Q: What does DFT (PBEsol) give for ZrCu in P4/nmm, No. 129 (at the lattice parameters of ZrAg)?
A: The mean distance to the nearest neighbour is 2.814 Å and the mean distance from the Cu site to its 14 nearest neighbours is 3.067 Å.

Q: What does DFT (PBE) give for a sheet of ZrSeTe (on the lattice of MoSeTe)?
A: The mean distance to the nearest neighbour is 2.717 Å, the height between the outermost atoms is 4.207 Å and the mean distance from the Zr site to its 8 nearest neighbours is 2.922 Å.

Q: What does DFT (PBEsol) give for CaInAs in P63/mmc, No. 194 (at the lattice parameters of CaAgAs)?
A: The mean distance to the nearest neighbour is 2.769 Å and the mean distance from the In site to its 3 nearest neighbours is 2.556 Å.

Q: What does DFT-LDA give for θ-Al2O3 in C2/m (+4.5% shear strain between [010] and [100])?
A: The mean distance to the nearest neighbour is 1.782 Å, the shortest distance from O to its first shell of neighbours is 1.752 Å and the longest distance from O to its first shell of neighbours is 2.000 Å.

Q: What does r2SCAN+D3(BJ) give for H2CdO2 in P-3m1 (+1% biaxial strain in the (0001) plane, other dimensions held)?
A: The mean distance to the nearest neighbour is 1.239 Å, the shortest distance from H to its first shell of neighbours is 0.968 Å and the longest distance from H to its first shell of neighbours is 0.968 Å.

Q: What does DFT (r2SCAN) give for PbHg2Zn2S5 in Imm2 (on the lattice of CdHg2Zn2S5)?
A: The mean distance to the nearest neighbour is 2.397 Å and the mean distance from the Pb site to its 4 nearest neighbours is 2.756 Å.

Q: What does DFT (PBE) give for PtPdSi in P3m1, No. 156 (sheared by +1.5% between the [1-100] and [0001] axes)?
A: The mean distance to the nearest neighbour is 2.441 Å, the shortest distance from Pt to its first shell of neighbours is 2.416 Å and the longest distance from Pt to its first shell of neighbours is 2.496 Å.

Task: estimate the DFT (PBE) result for ordered Hg0.5Zn0.5S0.875Se0.125 in P3m1, No. 156 (uniaxially strained by -4.5% along [0001], zero transverse strain).
Answer: mean distance to the nearest neighbour 2.413 Å, shortest distance from Zn to its first shell of neighbours 2.306 Å and longest distance from Zn to its first shell of neighbours 2.453 Å

Task: estimate the DFT (PBE) result for Ni2Si in I4/mmm (on the lattice of Pt2Si).
Answer: mean distance to the nearest neighbour 2.490 Å and mean distance from the Ni site to its 10 nearest neighbours 2.721 Å

Q: What does DFT (PBE) give for yttrium orthoaluminate in R-3c, No. 167 ((0001) plane strained biaxially by +3%, remaining dimensions unchanged)?
A: The mean distance to the nearest neighbour is 2.020 Å, the shortest distance from Y to its first shell of neighbours is 2.283 Å and the longest distance from Y to its first shell of neighbours is 2.283 Å.

Q: What does DFT (PBEsol) give for RuCoSi2Sb2 in R3m, No. 160 ((0001) plane strained biaxially by +1%, remaining dimensions unchanged)?
A: The mean distance to the nearest neighbour is 2.539 Å, the shortest distance from Co to its first shell of neighbours is 2.507 Å and the longest distance from Co to its first shell of neighbours is 2.568 Å.

Q: What does DFT (PBE) give for MnFePd in I4mm (+3.6% shear strain between [001] and [100])?
A: The mean distance to the nearest neighbour is 2.553 Å, the shortest distance from Pd to its first shell of neighbours is 2.647 Å and the longest distance from Pd to its first shell of neighbours is 2.747 Å.

Q: What does DFT (PBE) give for PtAl in Pm-3m (on the lattice of NiAl)?
A: The mean distance to the nearest neighbour is 2.505 Å and the mean distance from the Pt site to its 8 nearest neighbours is 2.505 Å.

Task: estimate the DFT (PBEsol) result for dimanganese antimonide in P4/nmm, No. 129 (sheared by +2.25% between the [001] and [110] axes) (remark: not the ground state; doubtful).
Answer: mean distance to the nearest neighbour 2.622 Å

Q: What does DFT (PBEsol) give for Zn2Ga3AlO8 in R-3m (+1.5% biaxial strain in the (0001) plane, other dimensions held)?
A: The mean distance to the nearest neighbour is 1.968 Å, the shortest distance from Zn to its first shell of neighbours is 1.975 Å and the longest distance from Zn to its first shell of neighbours is 2.001 Å.

Task: estimate the DFT (PBEsol) result for titanium hydride in Fm-3m, No. 225 (at the lattice parameters of ZrH2).
Answer: mean distance to the nearest neighbour 2.063 Å and mean distance from the Ti site to its 8 nearest neighbours 2.063 Å